crystal; space group; method; result
C12H9ClFNO3; P-1; r2SCAN+rVV10; "electrons per atom (filled shells, N 2p) 3.3; band centre from the valence band top (filled shells, N 2p) -6.43 eV; electrons per atom (filled shells, Cl 3p) 5.0; band centre from the valence band top (filled shells, Cl 3p) -3.25 eV; electrons per atom (filled shells, F 2p) 5.3; band centre from the valence band top (filled shells, F 2p) -6.09 eV"
C17H12I2N2O2; C2; r2SCAN+rVV10; "electrons per atom (filled shells, C 2p) 2.7; band centre from the valence band top (filled shells, C 2p) -5.38 eV; electrons per atom (filled shells, H 1s) 0.7; band centre from the valence band top (filled shells, H 1s) -6.20 eV; electrons per atom (filled shells, O 2p) 4.6; band centre from the valence band top (filled shells, O 2p) -3.88 eV"
NaEu2Te3; C2/c; r2SCAN+rVV10; "electrons per atom (filled shells, Eu 5d) 1.6; electrons per atom (filled shells, Eu 4f) 6.7; band centre from the Fermi level (filled shells, Eu 4f) -0.43 eV; electrons per atom (filled shells, Te 5s) 1.6; band centre from the Fermi level (filled shells, Te 5s) -10.10 eV; electrons per atom (filled shells, Te 5p) 4.6"
As4HfNi2Pd2Ti2; Pm; r²SCAN; "electrons per atom (filled shells, Pd 4d) 9.1; band centre from the Fermi level (filled shells, Pd 4d) -4.19 eV; electrons per atom (filled shells, As 4s) 1.6; band centre from the Fermi level (filled shells, As 4s) -12.22 eV; electrons per atom (filled shells, As 4p) 3.8; band centre from the Fermi level (filled shells, As 4p) -4.35 eV"
GdO12P4Tl; C2/c; r²SCAN; "electrons per atom (filled shells, Gd 4f) 7.0; band centre from the valence band top (filled shells, Gd 4f) -2.13 eV; electrons per atom (filled shells, P 3p) 1.1; band centre from the valence band top (filled shells, P 3p) -5.86 eV; electrons per atom (filled shells, O 2p) 5.0; band centre from the valence band top (filled shells, O 2p) -2.95 eV"
FGeSe; C2/m; r2SCAN+rVV10; "electrons per atom (filled shells, F 2p) 5.5; band centre from the valence band top (filled shells, F 2p) -4.87 eV"
TeZn; F-43m; r2SCAN+rVV10; "electrons per atom (filled shells, Zn 3d) 10; band centre from the valence band top (filled shells, Zn 3d) -6.93 eV; electrons per atom (filled shells, Te 5s) 1.9; band centre from the valence band top (filled shells, Te 5s) -11.21 eV; electrons per atom (filled shells, Te 5p) 5.1; band centre from the valence band top (filled shells, Te 5p) -2.49 eV"
BiSSeTl; R3m; r2SCAN+rVV10; "electrons per atom (filled shells, Se 4p) 4.5; band centre from the valence band top (filled shells, Se 4p) -2.55 eV; electrons per atom (filled shells, S 3p) 4.7; band centre from the valence band top (filled shells, S 3p) -2.76 eV"
Ge9Sb3Ti20; Pm; r²SCAN; "electrons per atom (filled shells, Ti 3d) 3.0; band centre from the Fermi level (filled shells, Ti 3d) -1.68 eV; electrons per atom (filled shells, Ge 4s) 1.4; band centre from the Fermi level (filled shells, Ge 4s) -9.25 eV; electrons per atom (filled shells, Ge 4p) 3.2; band centre from the Fermi level (filled shells, Ge 4p) -3.20 eV"
O6PuRb3Y2; C2/m; r2SCAN+U; "electrons per atom (filled shells, Pu 5f) 5.3; band centre from the valence band top (filled shells, Pu 5f) -0.59 eV; electrons per atom (filled shells, O 2p) 5.0; band centre from the valence band top (filled shells, O 2p) -3.64 eV"
Ag5Au5Mg2; C2/m; r²SCAN; "electrons per atom (filled shells, Ag 4d) 9.9; band centre from the Fermi level (filled shells, Ag 4d) -4.96 eV; electrons per atom (filled shells, Au 5d) 9.8; band centre from the Fermi level (filled shells, Au 5d) -4.56 eV"
La2RhY; Pnma; r²SCAN; "electrons per atom (filled shells, La 5d) 2.3; band centre from the Fermi level (filled shells, La 5d) -1.51 eV; electrons per atom (filled shells, La 4f) 0.1; band centre from the Fermi level (filled shells, La 4f) -1.63 eV; electrons per atom (filled shells, Y 4d) 1.7; band centre from the Fermi level (filled shells, Y 4d) -1.40 eV"
GdYS3; Pnma; r²SCAN; "electrons per atom (filled shells, Gd 5d) 1.8; electrons per atom (filled shells, Gd 4f) 7.1; band centre from the valence band top (filled shells, Gd 4f) -4.70 eV; electrons per atom (filled shells, Y 4d) 1.8; electrons per atom (filled shells, S 3p) 4.7; band centre from the valence band top (filled shells, S 3p) -2.22 eV"
Mo3Te4; R-3; r²SCAN; "electrons per atom (filled shells, Mo 4d) 5.3; band centre from the Fermi level (filled shells, Mo 4d) -2.23 eV; electrons per atom (filled shells, Te 5s) 1.8; band centre from the Fermi level (filled shells, Te 5s) -11.20 eV; electrons per atom (filled shells, Te 5p) 4.2; band centre from the Fermi level (filled shells, Te 5p) -2.77 eV"
Hf6InSn; P4/mmm; r²SCAN; "electrons per atom (filled shells, Hf 5d) 3.1; band centre from the Fermi level (filled shells, Hf 5d) -1.71 eV; electrons per atom (filled shells, In 5s) 1.0; band centre from the Fermi level (filled shells, In 5s) -6.57 eV; electrons per atom (filled shells, In 5p) 2.5; band centre from the Fermi level (filled shells, In 5p) -2.74 eV"
BaMg2Pt3; P6/mmm; r²SCAN; "electrons per atom (filled shells, Ba 5p) 6.0; band centre from the Fermi level (filled shells, Ba 5p) -13.57 eV; electrons per atom (filled shells, Pt 5d) 9.4; band centre from the Fermi level (filled shells, Pt 5d) -3.07 eV"
C32H34N4O2; P-1; r2SCAN+rVV10; "electrons per atom (filled shells, N 2p) 2.9; band centre from the valence band top (filled shells, N 2p) -5.54 eV"
As2GdLi3; P-3m1; r²SCAN; "electrons per atom (filled shells, Gd 5d) 2.0; electrons per atom (filled shells, Gd 4f) 7.1; band centre from the valence band top (filled shells, Gd 4f) -5.39 eV; electrons per atom (filled shells, As 4s) 1.6; band centre from the valence band top (filled shells, As 4s) -10.33 eV; electrons per atom (filled shells, As 4p) 4.4"
AlIrZnZr; F-43m; r²SCAN; "electrons per atom (filled shells, Zr 4d) 3.4; band centre from the valence band top (filled shells, Zr 4d) -2.70 eV; electrons per atom (filled shells, Ir 5d) 8.1; band centre from the valence band top (filled shells, Ir 5d) -3.06 eV; electrons per atom (filled shells, Zn 3d) 9.9; band centre from the valence band top (filled shells, Zn 3d) -7.88 eV"
AuBaTe2; I-42d; r2SCAN+rVV10; "electrons per atom (filled shells, Te 5p) 4.8; band centre from the Fermi level (filled shells, Te 5p) -2.61 eV"
Ba2Bi5Ni; I4mm; r2SCAN+rVV10; "electrons per atom (filled shells, Ba 5p) 6.0; band centre from the Fermi level (filled shells, Ba 5p) -13.88 eV; electrons per atom (filled shells, Ni 3d) 9.0; band centre from the Fermi level (filled shells, Ni 3d) -1.61 eV; electrons per atom (filled shells, Bi 6s) 1.9; band centre from the Fermi level (filled shells, Bi 6s) -10.75 eV"
InRbSe4Y2; P-6m2; r2SCAN+rVV10; "electrons per atom (filled shells, Se 4p) 4.8; band centre from the valence band top (filled shells, Se 4p) -2.44 eV"
CoMg30NiO32; P4/mmm; r2SCAN+U; "electrons per atom (filled shells, Ni 3d) 8.2; band centre from the valence band top (filled shells, Ni 3d) -2.76 eV; electrons per atom (filled shells, Co 3d) 7.2; band centre from the valence band top (filled shells, Co 3d) -2.31 eV; electrons per atom (filled shells, O 2p) 5.5; band centre from the valence band top (filled shells, O 2p) -2.57 eV"
MgO6SnTl2; R3; r²SCAN; "electrons per atom (filled shells, Tl 6s) 0.8; band centre from the valence band top (filled shells, Tl 6s) -5.04 eV; electrons per atom (filled shells, Tl 6p) 0.7; band centre from the valence band top (filled shells, Tl 6p) -2.59 eV; electrons per atom (filled shells, Sn 5s) 0.6; band centre from the valence band top (filled shells, Sn 5s) -5.89 eV"
C3Co3Ta2V4; C2/c; r²SCAN; "electrons per atom (filled shells, C 2p) 3.3; band centre from the Fermi level (filled shells, C 2p) -4.79 eV"
InIrLa5; P4/mmm; r²SCAN; "electrons per atom (filled shells, In 5s) 1.2; band centre from the Fermi level (filled shells, In 5s) -5.26 eV; electrons per atom (filled shells, In 5p) 2.2; band centre from the Fermi level (filled shells, In 5p) -1.25 eV"
AlFeMgO4; Imma; r2SCAN+U; "electrons per atom (filled shells, Fe 3d) 5.7; band centre from the valence band top (filled shells, Fe 3d) -5.25 eV; electrons per atom (filled shells, Al 3p) 0.7; band centre from the valence band top (filled shells, Al 3p) -3.77 eV; electrons per atom (filled shells, O 2p) 5.3; band centre from the valence band top (filled shells, O 2p) -2.42 eV"
NiP3Si2; Imm2; r²SCAN; "electrons per atom (filled shells, Ni 3d) 8.9; band centre from the Fermi level (filled shells, Ni 3d) -2.00 eV; electrons per atom (filled shells, Si 3p) 2.5; electrons per atom (filled shells, P 3p) 3.7; band centre from the Fermi level (filled shells, P 3p) -4.46 eV"
As3GeLa8Se4; R-3m; r2SCAN+rVV10; "electrons per atom (filled shells, La 5d) 2.0; electrons per atom (filled shells, La 4f) 0.2; band centre from the Fermi level (filled shells, La 4f) -2.24 eV; electrons per atom (filled shells, Ge 4s) 1.3; band centre from the Fermi level (filled shells, Ge 4s) -7.70 eV; electrons per atom (filled shells, Ge 4p) 3.0"
CrFeSiV; F-43m; r²SCAN; "electrons per atom (filled shells, V 3d) 3.9; band centre from the Fermi level (filled shells, V 3d) -2.64 eV; electrons per atom (filled shells, Cr 3d) 5.4; band centre from the Fermi level (filled shells, Cr 3d) -2.08 eV; electrons per atom (filled shells, Fe 3d) 7.0; band centre from the Fermi level (filled shells, Fe 3d) -2.40 eV"
Ga2Sc3Zn; P-3m1; r²SCAN; "electrons per atom (filled shells, Sc 3d) 2.0; band centre from the Fermi level (filled shells, Sc 3d) -1.80 eV; electrons per atom (filled shells, Zn 3d) 9.9; band centre from the Fermi level (filled shells, Zn 3d) -7.45 eV; electrons per atom (filled shells, Ga 4s) 1.3; band centre from the Fermi level (filled shells, Ga 4s) -6.69 eV"
Cr2RuSe4; P-1; r²SCAN; "electrons per atom (filled shells, Cr 3d) 4.9; band centre from the valence band top (filled shells, Cr 3d) -2.44 eV; electrons per atom (filled shells, Ru 4d) 7.0; band centre from the valence band top (filled shells, Ru 4d) -3.00 eV; electrons per atom (filled shells, Se 4p) 4.4; band centre from the valence band top (filled shells, Se 4p) -3.38 eV"